[BEEF-vdW] Ir3Cu2 (R-3m), (10-11) surface, 4.6 Å film (remark: doubtful: it includes the strain energy of another functional's geometry): surface energy per unit area = 2.4 J/m^2
[WC] PdNi (P3m1), (11-20) surface, 7.9 Å film: vacuum work function = 4.5 eV